Relaxed structures from a DFT study of Zr at the (20-21)[1-210] symmetric tilt grain boundary in hcp Ru

They can include metastable forms and reference structures, such as a clean host or a free molecule. Learned potentials proposed many of the starting structures, and made any amorphous part.

A periodic cell (Ru131Zr), relaxed in r2SCAN with the first 18 atoms held:
132
Lattice="8.1123 0 0 -4.0562 8.8405 0 0 0 25.0707" pbc="T T T"
Ru 1.352 1.648 0
Ru 4.056 1.648 0
Ru 6.76 1.648 0
Ru -1.352 8.221 0
Ru 1.352 8.221 0
Ru 4.056 8.221 0
Ru -1.352 4.112 1.175
Ru 1.352 4.112 1.175
Ru 4.056 4.112 1.175
Ru -2.704 6.351 1.331
Ru 0 6.351 1.331
Ru 2.704 6.351 1.331
Ru -2.704 6.351 23.74
Ru 0 6.351 23.74
Ru 2.704 6.351 23.74
Ru -1.352 4.112 23.895
Ru 1.352 4.112 23.895
Ru 4.056 4.112 23.895
Ru 1.35 0.004 2.2
Ru 4.055 0.003 2.203
Ru 6.756 0.002 2.203
Ru -0.002 2.244 2.358
Ru 2.706 2.245 2.357
Ru 5.408 2.248 2.37
Ru -0.003 4.713 3.383
Ru 2.704 4.713 3.382
Ru 5.407 4.71 3.378
Ru -1.354 6.993 3.512
Ru 1.351 6.988 3.518
Ru 4.057 6.993 3.513
Ru -0.001 0.612 4.475
Ru 2.699 0.613 4.474
Ru 5.405 0.603 4.473
Ru 4.062 2.859 4.648
Ru 6.755 2.859 4.647
Ru 1.352 2.863 4.654
Ru 1.347 5.348 5.624
Ru -1.361 5.356 5.607
Ru 4.055 5.356 5.607
Ru -2.704 7.61 5.801
Ru 0.005 7.616 5.782
Ru 2.7 7.616 5.782
Ru 1.347 1.232 6.731
Ru 4.052 1.211 6.73
Ru 6.755 1.21 6.73
Ru -0.019 3.469 6.86
Ru 2.724 3.469 6.86
Ru 5.408 3.471 6.925
Ru -0.026 6.008 7.846
Ru 2.723 6.008 7.847
Ru -2.708 5.988 7.872
Ru 4.063 8.217 8.05
Ru -1.36 8.217 8.05
Ru 1.351 8.198 8.075
Ru -0.036 1.769 9.017
Ru 2.733 1.769 9.016
Ru 5.405 1.823 9.03
Ru -1.403 4.111 9.143
Zr 1.351 4.097 9.143
Ru 4.104 4.11 9.143
Ru -1.344 6.568 10.171
Ru 1.348 6.628 10.222
Ru 4.04 6.568 10.171
Ru -2.706 8.834 10.341
Ru -0.01 8.824 10.361
Ru 2.711 8.823 10.361
Ru 1.346 2.463 11.249
Ru 4.04 2.484 11.208
Ru 6.764 2.485 11.208
Ru -0.028 4.715 11.421
Ru 2.726 4.716 11.421
Ru 5.405 4.729 11.369
Ru -0.001 0.603 12.56
Ru 2.701 0.604 12.56
Ru 5.406 0.626 12.55
Ru -2.709 7.174 12.553
Ru -0.008 7.205 12.559
Ru 2.703 7.205 12.559
Ru 5.407 4.729 13.735
Ru -0.002 4.735 13.75
Ru 2.704 4.734 13.75
Ru 1.348 2.485 13.886
Ru 4.049 2.487 13.878
Ru 6.76 2.486 13.878
Ru 4.056 0 14.76
Ru 6.759 0 14.76
Ru -2.705 8.839 14.758
Ru -1.358 6.598 14.926
Ru 1.351 6.605 14.924
Ru 4.059 6.598 14.926
Ru -1.356 4.123 15.944
Ru 1.351 4.131 15.927
Ru 4.057 4.124 15.944
Ru -0.003 1.846 16.071
Ru 2.703 1.846 16.072
Ru 5.406 1.848 16.066
Ru -1.354 8.228 17.035
Ru 1.351 8.229 17.033
Ru 4.055 8.228 17.035
Ru -2.707 5.979 17.211
Ru -0.002 5.977 17.21
Ru 2.701 5.977 17.21
Ru 0.001 3.488 18.168
Ru 2.704 3.488 18.168
Ru 5.409 3.488 18.166
Ru 1.349 1.231 18.353
Ru 4.053 1.23 18.352
Ru 6.757 1.23 18.352
Ru -2.704 7.612 19.277
Ru 0.001 7.611 19.277
Ru 2.704 7.611 19.277
Ru -1.355 5.352 19.463
Ru 1.35 5.352 19.463
Ru 4.053 5.352 19.463
Ru 1.352 2.863 20.419
Ru 4.056 2.863 20.419
Ru 6.761 2.863 20.419
Ru -0.002 0.613 20.597
Ru 2.703 0.613 20.597
Ru 5.407 0.614 20.597
Ru -1.353 6.993 21.558
Ru 1.351 6.995 21.558
Ru 4.055 6.994 21.558
Ru -0.001 4.713 21.688
Ru 2.703 4.713 21.688
Ru 5.407 4.713 21.687
Ru -0.001 2.246 22.709
Ru 2.704 2.247 22.709
Ru 5.407 2.247 22.709
Ru 1.35 0.003 22.87
Ru 4.054 0.003 22.87
Ru 6.758 0.003 22.87

A slab (Ru131Zr), relaxed in r2SCAN with the first 18 atoms held:
132
Lattice="8.1123 0 0 -4.0562 8.8405 0 0 0 36.81" pbc="T T F"
Ru -2.703 6.355 17.641
Ru 0.001 6.355 17.641
Ru 2.705 6.355 17.641
Ru -1.351 4.115 17.792
Ru 1.353 4.115 17.792
Ru 4.057 4.115 17.792
Ru 1.353 1.653 18.969
Ru 4.057 1.653 18.969
Ru 6.761 1.653 18.969
Ru -1.351 8.226 18.97
Ru 1.353 8.226 18.97
Ru 4.057 8.226 18.97
Ru -1.351 4.113 20.148
Ru 1.353 4.113 20.148
Ru 4.057 4.113 20.148
Ru -2.703 6.352 20.296
Ru 0.001 6.352 20.296
Ru 2.705 6.352 20.296
Zr 0.008 7 6.336
Ru 0 0.626 6.509
Ru 2.672 0.642 6.507
Ru 5.44 0.641 6.508
Ru -2.728 7.236 6.682
Ru 2.733 7.238 6.681
Ru 0 4.668 7.604
Ru 2.674 4.735 7.551
Ru 5.438 4.734 7.552
Ru 1.363 2.488 7.718
Ru 4.058 2.482 7.723
Ru 6.755 2.487 7.717
Ru -2.69 8.823 8.64
Ru 0 8.822 8.607
Ru 2.692 8.823 8.639
Ru 4.055 6.567 8.847
Ru -1.36 6.589 8.854
Ru 1.359 6.59 8.854
Ru -1.362 4.117 9.775
Ru 1.362 4.117 9.775
Ru 4.056 4.123 9.768
Ru 2.707 1.867 9.946
Ru 5.405 1.868 9.947
Ru 0 1.851 9.951
Ru -1.35 8.227 10.923
Ru 1.35 8.226 10.923
Ru 4.057 8.229 10.928
Ru -2.703 5.967 11.101
Ru 0.001 5.961 11.094
Ru 2.705 5.967 11.102
Ru 2.705 3.492 12.047
Ru 5.41 3.491 12.047
Ru 0.001 3.49 12.055
Ru 1.352 1.236 12.227
Ru 4.055 1.234 12.228
Ru 6.758 1.236 12.227
Ru -2.703 7.614 13.173
Ru 0.001 7.612 13.176
Ru 2.705 7.614 13.174
Ru -1.356 5.353 13.36
Ru 1.353 5.353 13.359
Ru 4.054 5.354 13.351
Ru 1.354 2.866 14.299
Ru 4.057 2.869 14.299
Ru 6.761 2.867 14.299
Ru 0 0.615 14.487
Ru 2.705 0.615 14.487
Ru 5.408 0.616 14.487
Ru 4.056 6.997 15.447
Ru -1.352 6.998 15.45
Ru 1.352 6.998 15.45
Ru 0.001 4.715 15.583
Ru 2.702 4.714 15.583
Ru 5.412 4.714 15.583
Ru 0 2.249 16.599
Ru 2.705 2.251 16.599
Ru 5.408 2.251 16.599
Ru 1.351 0.008 16.762
Ru 4.055 0.007 16.763
Ru 6.76 0.008 16.762
Ru 1.351 0.005 21.171
Ru 4.055 0.005 21.171
Ru 6.759 0.005 21.171
Ru 0 2.25 21.343
Ru 2.704 2.249 21.343
Ru 5.408 2.249 21.343
Ru 0.001 4.718 22.356
Ru 2.705 4.718 22.356
Ru 5.409 4.718 22.356
Ru -1.352 6.998 22.492
Ru 1.352 6.998 22.492
Ru 4.056 6.997 22.491
Ru -0.001 0.612 23.452
Ru 2.704 0.612 23.451
Ru 5.408 0.612 23.451
Ru 1.353 2.864 23.626
Ru 4.057 2.864 23.626
Ru 6.762 2.864 23.626
Ru -1.353 5.351 24.587
Ru 1.351 5.351 24.587
Ru 4.055 5.351 24.586
Ru -2.703 7.605 24.768
Ru 0.001 7.605 24.768
Ru 2.706 7.605 24.768
Ru 1.351 1.231 25.696
Ru 4.056 1.231 25.696
Ru 6.76 1.231 25.696
Ru 0 3.495 25.88
Ru 2.704 3.495 25.88
Ru 5.409 3.495 25.88
Ru -2.704 5.972 26.867
Ru 0 5.972 26.867
Ru 2.704 5.972 26.867
Ru -1.351 8.244 27.046
Ru 1.353 8.244 27.046
Ru 4.057 8.244 27.046
Ru -0.001 1.856 27.968
Ru 2.703 1.856 27.968
Ru 5.407 1.856 27.968
Ru -1.352 4.096 28.169
Ru 1.352 4.096 28.169
Ru 4.056 4.096 28.169
Ru -1.348 6.604 29.091
Ru 1.356 6.604 29.091
Ru 4.06 6.604 29.091
Ru -2.702 8.826 29.238
Ru 0.003 8.826 29.239
Ru 2.707 8.826 29.238
Ru 1.35 2.49 30.113
Ru 4.054 2.49 30.113
Ru 6.759 2.49 30.113
Ru 0 4.704 30.305
Ru 2.704 4.704 30.305
Ru 5.409 4.704 30.305

A slab (Ru131Zr), relaxed in r2SCAN with the first 18 atoms held:
132
Lattice="8.1123 0 0 -4.0562 8.8405 0 0 0 36.81" pbc="T T F"
Ru -2.703 6.355 17.641
Ru 0.001 6.355 17.641
Ru 2.705 6.355 17.641
Ru -1.351 4.115 17.792
Ru 1.353 4.115 17.792
Ru 4.057 4.115 17.792
Ru 1.353 1.653 18.969
Ru 4.057 1.653 18.969
Ru 6.761 1.653 18.969
Ru -1.351 8.226 18.97
Ru 1.353 8.226 18.97
Ru 4.057 8.226 18.97
Ru -1.351 4.113 20.148
Ru 1.353 4.113 20.148
Ru 4.057 4.113 20.148
Ru -2.703 6.352 20.296
Ru 0.001 6.352 20.296
Ru 2.705 6.352 20.296
Ru 0.001 0.597 6.503
Ru 2.705 0.597 6.503
Ru 5.409 0.597 6.503
Ru -2.706 7.224 6.695
Ru -0.002 7.224 6.695
Ru 2.703 7.224 6.695
Ru 0.002 4.715 7.569
Ru 2.706 4.715 7.569
Ru 5.411 4.715 7.569
Ru 1.355 2.493 7.722
Ru 4.06 2.493 7.722
Ru 6.764 2.493 7.722
Ru -2.704 8.826 8.64
Ru 0 8.826 8.641
Ru 2.704 8.826 8.64
Ru -1.354 6.585 8.839
Ru 1.351 6.585 8.839
Ru 4.055 6.585 8.838
Ru -1.352 4.136 9.764
Ru 1.353 4.136 9.764
Ru 4.057 4.136 9.764
Ru 0 1.866 9.947
Ru 2.704 1.866 9.947
Ru 5.408 1.866 9.947
Ru -1.351 8.227 10.925
Ru 1.353 8.227 10.925
Ru 4.057 8.227 10.925
Ru -2.704 5.962 11.106
Ru 0 5.962 11.106
Ru 2.704 5.962 11.106
Ru 0.002 3.49 12.049
Ru 2.706 3.49 12.049
Ru 5.41 3.489 12.049
Ru 1.351 1.235 12.228
Ru 4.055 1.235 12.228
Ru 6.759 1.235 12.228
Ru -2.703 7.613 13.177
Ru 0.001 7.614 13.177
Ru 2.705 7.613 13.177
Ru -1.354 5.352 13.357
Ru 1.35 5.352 13.357
Ru 4.054 5.352 13.357
Ru 1.353 2.867 14.298
Ru 4.057 2.867 14.298
Ru 6.761 2.867 14.298
Ru 0 0.617 14.487
Ru 2.704 0.617 14.487
Ru 5.408 0.617 14.487
Ru -1.352 6.998 15.449
Ru 1.352 6.998 15.449
Ru 4.056 6.998 15.449
Ru 0.001 4.715 15.583
Ru 2.705 4.715 15.584
Ru 5.409 4.715 15.584
Ru 0 2.251 16.598
Ru 2.705 2.251 16.598
Ru 5.409 2.251 16.598
Ru 1.351 0.008 16.763
Ru 4.055 0.007 16.763
Ru 6.759 0.008 16.763
Ru 1.351 0.005 21.171
Ru 4.055 0.005 21.17
Ru 6.76 0.004 21.171
Ru 0 2.25 21.342
Ru 2.704 2.249 21.342
Ru 5.408 2.249 21.341
Ru 0.001 4.717 22.356
Ru 2.705 4.719 22.36
Ru 5.409 4.719 22.36
Ru -1.352 6.996 22.491
Ru 1.353 6.997 22.491
Ru 4.057 6.996 22.49
Ru -0.001 0.61 23.449
Ru 2.705 0.612 23.453
Ru 5.407 0.612 23.453
Ru 1.355 2.864 23.622
Ru 4.057 2.867 23.636
Ru 6.761 2.864 23.623
Ru 4.055 5.35 24.588
Ru -1.356 5.351 24.584
Ru 1.353 5.351 24.584
Ru -2.704 7.605 24.767
Ru 0.001 7.602 24.77
Ru 2.706 7.604 24.768
Ru 1.348 1.232 25.69
Ru 4.055 1.226 25.701
Ru 6.763 1.232 25.69
Ru 0 3.501 25.887
Ru 2.701 3.495 25.886
Ru 5.413 3.494 25.885
Ru -2.702 5.967 26.87
Ru -0.001 5.965 26.891
Ru 2.701 5.968 26.87
Ru -1.351 8.248 27.025
Ru 1.352 8.247 27.026
Ru 4.057 8.252 27.042
Ru 2.698 1.843 27.962
Ru 5.413 1.842 27.961
Ru -0.001 1.87 27.962
Ru -1.329 4.086 28.164
Ru 1.329 4.086 28.164
Ru 4.057 4.067 28.157
Ru -1.366 6.61 29.083
Ru 1.365 6.61 29.084
Ru 4.055 6.61 29.092
Ru -2.702 8.823 29.242
Ru 0.001 8.814 29.237
Ru 2.704 8.822 29.241
Ru 4.056 2.443 30.121
Ru 1.3 2.471 30.135
Ru 6.809 2.469 30.133
Ru 2.779 4.654 30.301
Ru 5.335 4.658 30.303
Zr 0 4.88 30.633

A slab (Ru131Zr), relaxed in r2SCAN with the first 18 atoms held:
132
Lattice="8.1123 0 0 -4.0562 8.8405 0 0 0 36.81" pbc="T T F"
Ru -2.703 6.355 17.641
Ru 0.001 6.355 17.641
Ru 2.705 6.355 17.641
Ru -1.351 4.115 17.792
Ru 1.353 4.115 17.792
Ru 4.057 4.115 17.792
Ru 1.353 1.653 18.969
Ru 4.057 1.653 18.969
Ru 6.761 1.653 18.969
Ru -1.351 8.226 18.97
Ru 1.353 8.226 18.97
Ru 4.057 8.226 18.97
Ru -1.351 4.113 20.148
Ru 1.353 4.113 20.148
Ru 4.057 4.113 20.148
Ru -2.703 6.352 20.296
Ru 0.001 6.352 20.296
Ru 2.705 6.352 20.296
Ru 0.001 0.598 6.503
Ru 2.705 0.598 6.503
Ru 5.409 0.598 6.503
Ru -2.706 7.226 6.695
Ru -0.002 7.226 6.695
Ru 2.703 7.226 6.695
Ru 0.002 4.716 7.569
Ru 2.707 4.716 7.569
Ru 5.411 4.716 7.569
Ru 1.356 2.495 7.722
Ru 4.06 2.495 7.722
Ru 6.764 2.495 7.722
Ru -2.704 8.828 8.641
Ru 0 8.828 8.641
Ru 2.704 8.828 8.641
Ru -1.353 6.587 8.839
Ru 1.351 6.587 8.839
Ru 4.055 6.587 8.839
Ru -1.351 4.137 9.764
Ru 1.353 4.137 9.764
Ru 4.057 4.137 9.764
Ru 0 1.868 9.947
Ru 2.704 1.867 9.947
Ru 5.409 1.867 9.947
Ru -1.351 8.229 10.925
Ru 1.353 8.229 10.925
Ru 4.057 8.229 10.925
Ru -2.704 5.963 11.106
Ru 0 5.963 11.107
Ru 2.704 5.963 11.106
Ru 0.002 3.491 12.049
Ru 2.706 3.491 12.049
Ru 5.41 3.491 12.049
Ru 1.351 1.236 12.229
Ru 4.055 1.236 12.229
Ru 6.759 1.236 12.229
Ru -2.703 7.615 13.177
Ru 0.001 7.615 13.177
Ru 2.705 7.615 13.177
Ru -1.354 5.353 13.357
Ru 1.35 5.353 13.357
Ru 4.054 5.353 13.357
Ru 1.353 2.868 14.298
Ru 4.057 2.868 14.298
Ru 6.761 2.868 14.298
Ru 0 0.617 14.487
Ru 2.704 0.618 14.487
Ru 5.408 0.618 14.487
Ru -1.352 6.999 15.449
Ru 1.352 6.999 15.449
Ru 4.056 6.999 15.45
Ru 0.001 4.715 15.584
Ru 2.705 4.715 15.584
Ru 5.409 4.715 15.584
Ru 0 2.252 16.597
Ru 2.705 2.251 16.598
Ru 5.409 2.251 16.598
Ru 1.351 0.008 16.764
Ru 4.055 0.008 16.764
Ru 6.759 0.008 16.764
Ru 1.35 0.006 21.174
Ru 4.055 0.005 21.171
Ru 6.76 0.005 21.174
Ru 0 2.25 21.341
Ru 2.704 2.249 21.342
Ru 5.408 2.249 21.343
Ru 0 4.716 22.355
Ru 2.705 4.718 22.358
Ru 5.409 4.719 22.358
Ru -1.353 6.997 22.489
Ru 1.354 6.997 22.489
Ru 4.056 7 22.495
Ru -0.001 0.61 23.454
Ru 2.703 0.613 23.452
Ru 5.408 0.613 23.452
Ru 1.354 2.864 23.626
Ru 4.057 2.861 23.626
Ru 6.761 2.864 23.625
Ru -1.355 5.35 24.58
Ru 4.055 5.346 24.586
Ru 1.352 5.351 24.579
Ru -2.7 7.611 24.775
Ru 0.001 7.608 24.772
Ru 2.701 7.611 24.775
Ru 1.354 1.233 25.698
Ru 4.055 1.224 25.708
Ru 6.756 1.233 25.698
Ru 0 3.491 25.878
Ru 2.705 3.497 25.879
Ru 5.408 3.497 25.879
Ru -2.702 5.964 26.855
Ru 0 5.989 26.867
Ru 2.701 5.965 26.855
Ru -1.336 8.241 27.035
Ru 1.336 8.241 27.036
Ru 4.056 8.229 27.039
Ru -0.001 1.874 27.966
Ru 2.71 1.852 27.975
Ru 5.401 1.851 27.974
Ru 4.057 4.097 28.149
Ru -1.345 4.082 28.164
Ru 1.346 4.082 28.164
Ru -1.352 6.553 29.075
Ru 1.36 6.551 29.074
Ru 4.06 6.591 29.082
Ru -2.74 8.82 29.226
Ru 2.74 8.82 29.227
Zr 4.053 0.006 29.751
Ru 1.364 2.47 30.119
Ru 6.749 2.472 30.119
Ru 4.056 2.595 30.149
Ru 0.001 4.708 30.305
Ru 2.696 4.743 30.32
Ru 5.42 4.741 30.32
